formula, symmetry, system, theory, remark, result
reaction CH3OH* → CH3* + OH* on Ru(10-15) precovered with 2.2 tmm per nm², -, "1.35 nm² cell, tmm: trimethylenemethane", r²SCAN+rVV10//rev-vdW-DF2, the same calculation in rev-vdW-DF2 missed its lab check on clean surfaces' barriers; the layer has a lower arrangement that the search missed; counts from the reactant's rearranged layer; the search may have missed a lower arrangement of the layer, "energy of the transition state relative to the gas-phase reactant 0.58 eV; energy of the transition state less that on the clean surface, both relative to the gas 0.54 eV"
bare 4H-SiC(11-20), -, "surface C atom (bonded to 3 Si, and to C of the adsorbate; 0.1 Å above the adsorbate-free surface's top heavy atom) beside intact adsorbed acetylacetone (enol), coverage 0.93 per nm²", r²SCAN on r²SCAN+rVV10 geometries, "at best metastable, as a reacted form is lower", "Bader charge of C (ground state) -2.06 e; Bader charge of C (with the core hole, counting its charge) -1.99 e"
"hydroxylated m-HfO2(-111) termination (per nm²: 2.3 terminal OH, 2.3 μ-OH, 2.3 H2O)", -, "surface O atom (bonded to H and 2 Hf; 0.6 Å below the adsorbate-free surface's top heavy atom) beside the adsorbed product of the step O-H* + Zr(NMe2)4 → O-Zr(NMe2)3* + HNMe2, at a coverage of 0.76/nm²", PBEsol ΔSCF on r²SCAN+rVV10 geometries, "its lab check passed, but had no case like this; the product may have lower forms", "core-level O 1s binding energy (from the vacuum level of the adsorbate-free surface, calibrated to one measured line) 535.85 eV; core-level O 1s binding-energy shift (relative to the substrate's own line) 0.96 eV"
the aqueous cleavage of the Si-H bond of SiH2(GeH3)-H (a cluster model of SiGe) by HF with H3O⁺, -, "3 further explicit waters, etchant at 1 mol/L, its parts already together, direct path with no adduct", ωB97M-V/C-PCM//B3LYP-D4, this method missed its lab check; the change with temperature is unreliable, "log10 of the Eyring rate per bond in s⁻¹ (80 °C, 1 mol/L of preassociated etchant) -5.0"
gas-phase dissociative ionization e⁻ + Me2S → SMe⁺ (rearranged) + CH3 + 2 e⁻, -, parent molecule: dimethyl sulfide, CCSD(T)//ωB97X-D3(BJ), not checked against measurements, thermochemical threshold energy at 0 K 10.95 eV
amorphous In-Ga oxide (In:Ga = 2:1), -, "In atom (bonded to 6 O; 3.39 Å from the defect) at an O vacancy (charge +2; the missing O was bonded to 3 In; nearest metals In at 2.2 Å, In at 2.3 Å, In at 2.5 Å, In at 3.4 Å and In at 3.4 Å)", DFT-r2SCAN, "not checked against measurements; a learned potential made the glass; without the cell's charged background, about 0.2 eV higher per unit of positive charge; with the core hole its sign may differ", initial-state In 1s binding-energy shift (relative to its element's mean in the defect-free film) 0.05 eV; initial-state In 1s binding-energy shift (relative to the same atom without the defect) 0.08 eV
"polar orthorhombic HfO2 (S.G. 29, Pca21), 3.12% O site vacancies, uncompensated", -, "(001) film, in-plane strain -2% (biaxial), Hf32O62 cell, uniform P → −P path via the tetragonal structure", r²SCAN+rVV10, this method missed its lab check; real films switch at far lower fields, intrinsic coercive field from the path's steepest slope (forward) 19.6 MV/cm; intrinsic coercive field from the path's steepest slope (backward) 19.5 MV/cm
HCO adsorbed on Mo(110) with a precoverage of 4.5 N(CH3)2 nm⁻², -, 1.12 nm² of surface per periodic cell, rev-vdW-DF2, -, shortest bond from adsorbate C to surface Mo 2.12 Å; shortest bond from adsorbate O to surface Mo 2.13 Å; C-H bond length within the adsorbate 1.11 Å; C-O bond length within the adsorbate 1.39 Å
ZrB2, P6/mmm, "dissolved Au, rich limits set by the pure elements or spontaneous vacancies, ignoring other compounds", DFT-r2SCAN, not checked against measurements; may not be converged with the cell's size; this route is in doubt, "equilibrium activation energy of diffusion as an interstitial, from its most stable site (Zr-rich) 10.58 eV; equilibrium activation energy of diffusion as an interstitial, from its most stable site (B-rich) 10.21 eV"
amorphous indium gallium zinc oxide with an atomic ratio of In:Ga:Zn = 3:1:1, -, "O atom (bonded to 3 In and 1 Ga; 3.66 Å from the defect) (the lower in coupling of 2 such) at an O vacancy (charge +2; the missing O was bonded to 4 In; nearest metals In at 2.2 Å, In at 2.6 Å, In at 2.7 Å, In at 3.1 Å and In at 3.6 Å)", HSE06 on r²SCAN geometries, such values missed their lab check; a learned potential made the glass, quadrupole coupling C_Q of ¹⁷O -2.36 MHz
hydroxylated α-Al2O3(0001) slab carrying 15.3 bridging OH groups per square nanometer of surface, -, "Ga atom (in CH3Ga; bonded to C, and to 3 O of the surface) of the adsorbed product of the step O-H* + O-GaMe2* → (O)2GaMe* + CH4 (earlier: GaMe3 binds at O-H and loses Me as CH4), at a coverage of 0.73/nm²", r²SCAN on r²SCAN+rVV10 geometries, the product may have lower forms, "Bader charge of Ga (ground state) 1.71 e; Bader charge of Ga (with the core hole, counting its charge) 2.08 e; adsorbate's gain of Bader electrons with the core hole (which overstates the charge transfer) 0.38"
HfN, No. 225, "vacancy-mediated migration of iron, replacing hafnium, with a hafnium-site vacancy as its partner", DFT-r2SCAN, not checked against measurements; activation energies built on it missed their lab check, migration barrier (in all three dimensions) 3.19 eV; top of the highest hop in which the guest moves (above the lowest guest-vacancy pair) 3.19 eV
amorphous Ga-Zn mixed oxide with a molar Ga-to-Zn ratio of 1:5, -, "O atom (bonded to 3 Ga; 2.80 Å from the defect) at an O vacancy holding two H (charge +2; as one H on metal and a hydroxyl; the missing O was bonded to 2 Ga and 1 Zn; nearest metals Ga at 1.7 Å, Zn at 2.0 Å, Ga at 2.9 Å, Zn at 3.0 Å and Ga at 3.3 Å)", LAK on r²SCAN geometries, such values missed their lab check; a learned potential made the glass, quadrupole coupling C_Q of ¹⁷O 4.82 MHz
ordered Mg0.75Cd0.25Te, No. 215, "zinc in an interstitial position (Zn_i), ordered phase of the alloy", r²SCAN+rVV10 with HSE06 band edges, a lower state may be missing, zero phonon line (hole capture at charge 0) 1.57 eV; relaxation energy (hole capture at charge 0) 0.50 eV; emission width at 300 K (hole capture at charge 0) 0.38 eV
aqueous-phase scission of the silicon–oxygen bond in Si(OH)F2-OSiH3 (a molecular model for SiO2) by H3PO4, -, "no extra explicit waters, [etchant] = 1 mol/L, by an associative mechanism", ωB97M-V/SMD//B3LYP-D4, this method missed its lab check, Gibbs energy of the product complex relative to the separated reactants (25 °C) 37.6 kJ/mol
clean Cu(100), -, "Xe atom (bonded to Cu of the surface) of reacted XeF2 (split into Xe (on Cu) and 2 × F (on Cu)), at a coverage of 0.99/nm²", PBEsol ΔSCF on r²SCAN+rVV10 geometries, not checked against measurements; other products may be lower, "core-level Xe 3d5/2 binding-energy shift (relative to Xe bonded to 2 F in gaseous XeF2, after adding the adsorbate-free surface's work function) -4.77 eV"
α-quartz SiO2, P3221, "Os on Si's site, charge -1, spin 3/2, about C2 symmetry, nucleus: O with 1 Si at 1.60 Å and 1 Os at 1.94 Å, 1.94 Å from the atom with the most spin, mean of 2 alike", r²SCAN on HSE06 geometries, -, net spin on the atom (in its Voronoi cell) 0.179 electrons
hexagonal La2O3, No. 164, "zirconium–hydrogen complex (Zr_La–H_i), charge +2, C1 symmetry, local vibrational mode: the 3rd highest of 3 found about its light atoms, a bend or wag of H across its bond to O", DFT-r2SCAN, the structure may be metastable in r2SCAN; further local modes may be missing, share of the mode's kinetic energy (on the defect's H) 0.96; share of the mode's kinetic energy (on an O 0.99 Å from the defect's H) 0.02; angle of the motion from the c axis (for the defect's H) 40 degrees
GaP, -, "silicon–silicon complex (Si_Ga–Si_Ga), charge +1, C2v symmetry, local vibrational mode: the 5th highest of 6", DFT-r2SCAN, may lie within the host's longitudinal optical band, "share of the mode's kinetic energy (on the other of the defect's two Si) 0.18; share of the mode's kinetic energy (on one of the defect's two Si) 0.18; share of the mode's kinetic energy (on a P 2.32 Å from the defect's Si) 0.15; share of the mode's kinetic energy (on a P 2.28 Å from the defect's Si, the highest in share of 4 such) 0.06; share of the mode's kinetic energy (on a P 2.28 Å from the defect's Si, the 2nd highest in share of 4 such) 0.06; share of the mode's kinetic energy (on a P 2.28 Å from the defect's Si, the 3rd highest in share of 4 such) 0.06"
Si-O hydrolysis of SiF3-OZr(OH)3 (Zr silicate cluster) aided by H3PO4(aq), -, "with 3 extra explicit water molecules and 1 M etchant, via an associative route", LC-ωPBE-D3(BJ)/SMD//B3LYP-D4, "this method missed its lab check; includes the metal's uptake of water; the metal may hold too few waters; forms with a further bridge, which can be much lower, were left out", Gibbs energy of the product complex relative to the separated reactants (25 °C) -44.2 kJ/mol
reaction 2 Ni(iPr-amd)2(g) + 7/2 [AlCl3]2(g) + 13/2 H2(g) → Ni2Al3(s) + 4 Al(iPr-amd)Cl2(g) + 13 HCl(g), -, "iPr-amd: N,N'-diisopropylacetamidinate", optB88-vdW//rev-vdW-DF2, "this method missed its lab check, putting depositions too far uphill", electronic reaction energy 5.50 eV; reaction free energy with each gas at 1 bar (200 °C) 1.68 eV; reaction free energy with each gas at 1 bar (300 °C) 0.89 eV; reaction free energy with each gas at 1 bar (400 °C) 0.12 eV
pristine Ge(001)(2×1), -, "band of the symmetric P-H stretch of PH2 bonded to Ge (one mode per cell) at the reacting site after the step PH3(g) → PH2* + H* (at the two atoms of one dimer (bare Ge and bare Ge)), cell covering 2.6 square nanometres", DFT-PBEsol, "not checked against measurements; the product may have lower forms; rough, from few k-points", "infrared intensity (per cell, summed over both in-plane directions) 7.5 km/mol"
chlorine ingress at the Al/Ni-terminated (110) face of NiAl, -, "Cl coverage 1.4 nm⁻², inward, lowest-energy surface site → lowest-energy site at 2.15–4.3 Å depth", r²SCAN+rVV10 on rescaled rev-vdW-DF2 geometries, not checked against measurements; the saddle leads to a state with a displaced host atom, overall barrier (without zero-point energy) 7.55 eV
cubic O3Y2, -, "antimony atom occupying an yttrium lattice site (Sb_Y), 6-fold O-coordinated Y site, mean distance 2.28 Å, total magnetic moment 0 μB for q = -2 and 1 μB for q = -3", DFT-r2SCAN, it has rearranged away from the named sites; one charge is never the lowest (negative U); one charge would lose its carrier to a band; from an extrapolated curve; such values missed their lab check, "relaxation energy (charge -3, from the geometry of charge -2) 1.78 eV"
NV, No. 187, "vacancy-mediated migration of silver, occupying the V lattice site, associated with a missing V atom", RPBE on r²SCAN geometries, not checked against measurements; a structure wasn't relaxed in its final electronic state, solute-vacancy binding energy (positive if they attract) 0.40 eV
"Mg-substituted InAlP2 (P-4m2, 6.25% of In atoms replaced, dopant density 6.8×10²⁰ cm⁻³)", -, "ordered alloy, neutral dopants in a periodic supercell, undoped r2SCAN lattice parameters, without SOC", LAK on r²SCAN geometries, not checked against measurements, "band velocity relative to the undoped band's (corrected for the array's band folding, at the Fermi surface) 0.95; spectral weight kept by the unfolded band (at the Fermi surface) 95 %; share of the band on Mg (at the Fermi surface) 0.6 %; share of the band on the replaced atom before doping (at the Fermi surface) 1.1 %"
amorphous In-Zn mixed oxide with a molar In-to-Zn ratio of 1:1, -, "Zn atom (bonded to 4 O; 3.58 Å from the defect) at an O vacancy (charge +2; the missing O was bonded to 1 In and 2 Zn; nearest metals Zn at 2.0 Å, In at 2.1 Å, Zn at 2.4 Å, Zn at 3.4 Å and Zn at 3.4 Å)", DFT-r2SCAN, such values missed their lab check; a learned potential made the glass; includes a lasting rearrangement of the glass, quadrupole coupling C_Q of ⁶⁷Zn 22.2 MHz; field-gradient asymmetry η 0.53
Si2N2O, Cmc21, "N on O's site next to O on N's site, charge -1, spin 1/2, about C1 symmetry, nucleus: N with 3 Si at 1.72 to 1.75 Å, 1.75 Å from the atom with the most spin, the lower in isotropic coupling's size of 2 such", DFT-HSE06, this charge is never the stable one, net p spin on the atom (in its PAW sphere) 0.033 electrons
diamond cubic Si, Fd-3m, "W on Si's site, charge -1, spin 1/2, about D2d symmetry, nucleus: Si with 4 Si at 2.35 to 2.36 Å, 7.71 Å from the atom with the most spin, mean of 4 alike", r²SCAN on HSE06 geometries, -, net spin on the atom (in its Voronoi cell) 0.002 electrons
rutile TiO2 supercell (16 formula units) containing 1 oxygen vacancy and 2 La substituting for Ti, -, "lowest-energy configuration found, relaxed to zero stress, space group P1, ideal rutile axes with a ≤ b, single domain at 0 K and constant strain", DFT (LDA), "the same calculation in r2SCAN+rVV10 missed its lab check; the rutile cell is partly reconstructed; the rutile cell can't hold a distortion that may lower it; the cell is polar, so this may be a frozen ferroelectric's response; undoped rutile TiO2 comes out much too soft", lowest principal static permittivity 41.4; highest principal static permittivity 113
V_Ga in the near-interface region of an amorphous SiO2/amorphous InGaZnO4 heterostructure, -, "2.6 Å deep in a-InGaZnO4, measured from interface 1", DFT-HSE06, one site in one model; a metastable level; includes a wider rearrangement of the stack; this method missed its lab check, transition level above valence band of amorphous InGaZnO4 (+1/0) 1.35 eV; transition level above valence band of amorphous InGaZnO4 (-2/-3) 1.42 eV
interstitial H in amorphous In-Ga-Zn oxide (In:Ga:Zn = 3:1:2), -, "mean over samples, Fermi level at the conduction band minimum, against ½H2", DFT-r2SCAN, "a learned potential made the glass; the activation energy is too high, to judge by measurements", lowest formation energy plus long-range migration barrier (charge +1) -0.23 eV